Simulation summary

The (110) surface of NaCr2S4 in P2/m (14.9 Å film) was studied in PBE, where its surface energy per unit area equals 0.34 J m⁻².

the (100) TeSe surface in C2 (thickness t = 16.7 Å) was studied in PET-OMAD-S (machine-learned potential), where its surface energy per unit area equals 0.50 J m⁻².

Within TPSS, the (110) rutile-type zinc fluoride surface (thickness t = 10.2 Å) (remark: doubtful: it includes the strain energy of another functional's geometry) is found to have a surface energy per unit area of 0.39 J m⁻².

Experimentally, Ag (Fm-3m) has a mean surface energy of 1.14 J/m² (crystal-vapor). the (111) face-centered cubic silver surface (thickness t = 4.7 Å) was studied in PBEsol, where its surface energy per unit area equals 1.00 J m⁻².

Within PBEsol, the (001) MnP-type platinum silicide surface (thickness t = 8.9 Å) is found to have a surface energy per unit area of 1.72 J m⁻².

Measurements on In (I4/mmm) find a mean surface energy of 0.674 J/m² (high temperature, near melting point). Within PET-MAD-S 1.6 (machine-learned potential), the (100) indium surface in I4/mmm (thickness t = 10.1 Å) is found to have a surface energy per unit area of 0.40 J m⁻².

Within PBEsol, the (11-20) Al4N3P surface in P3m1 (thickness t = 4.9 Å) is found to have a surface energy per unit area of 1.34 J m⁻².

The (11-20) surface of MgGeN2 in P3m1 (8.0 Å film) was studied in PET-OMat-S (machine-learned potential), where its surface energy per unit area equals 1.10 J m⁻².

the (11-20) InAlPAs surface in R3m (thickness t = 8.1 Å) was studied in WC (remark: doubtful: it includes the strain energy of another functional's geometry), where its surface energy per unit area equals 0.75 J m⁻².

Within PBEsol, the (100) surface of AgCuIn4 in I422 (6.8 Å film) is found to have a surface energy per unit area of 0.65 J m⁻².

Within PBE, the (100) PtPdSi surface in I-4m2 (thickness t = 8.1 Å) is found to have a surface energy per unit area of 1.30 J m⁻².

the (110) η-AuSn4 surface in Ccce (thickness t = 8.7 Å) was studied in PBEsol (remark: doubtful: it includes the strain energy of another functional's geometry), where its surface energy per unit area equals 0.53 J m⁻².

Within PET-OMat-S (machine-learned potential), the (010) surface of HfTi2NbN4 in C2/m (7.6 Å film) is found to have a surface energy per unit area of 2.43 J m⁻².

the (110) B1 yttrium nitride surface (thickness t = 3.4 Å) was studied in PET-OMAD-S (machine-learned potential), where its surface energy per unit area equals 1.72 J m⁻².

Within r2SCAN, the (001) surface of RuPtGeSi in P21 (14.8 Å film) is found to have a surface energy per unit area of 1.62 J m⁻².

Within PET-OMAD-S (machine-learned potential), the (010) Ta2WMo2 surface in Fmmm (thickness t = 9.1 Å) is found to have a surface energy per unit area of 2.90 J m⁻².

Within PBEsol, the (11-20) surface of SnCd2Se2Te in P3m1 (6.3 Å film) is found to have a surface energy per unit area of 0.54 J m⁻².

The (0001) surface of Ni3S2 in R32 (4.7 Å film) was studied in PBE, where its surface energy per unit area equals 1.40 J m⁻².

the (11-20) ordered GaP0.6As0.4 surface in R3m (thickness t = 5.9 Å) was studied in PBEsol, where its surface energy per unit area equals 0.83 J m⁻².

Within PBE, the (100) FeB-type titanium monosilicide surface (thickness t = 6.5 Å) (remark: doubtful: it includes the strain energy of another functional's geometry) is found to have a surface energy per unit area of 2.34 J m⁻².

Experimentally, ZrO2 (tetragonal, P42/nmc) has a mean surface energy of 0.9 J/m² (nanostructure, surface enthalpy, nanocrystalline samples, area from XRD crystallite size, oxide melt solution calorimetry). Within SevenNet-0+D3(BJ) (machine-learned potential), the (101) zirconia surface in P4_2/nmc (thickness t = 5.9 Å) is found to have a surface energy per unit area of 1.24 J m⁻².

the (110) half-Heusler ScAuSn surface in F-43m (thickness t = 4.6 Å) was studied in MACE-MPA-0+D3(BJ) (machine-learned potential), where its surface energy per unit area equals 1.40 J m⁻².

Within r2SCAN, the (10-11) AlB2-type molybdenum diboride surface (thickness t = 6.1 Å) is found to have a surface energy per unit area of 1.12 J m⁻².

the (100) GaPb2Sn2 surface in P2/c (thickness t = 12.2 Å) was studied in LDA (remark: doubtful: it includes the strain energy of another functional's geometry), where its surface energy per unit area equals 0.54 J m⁻².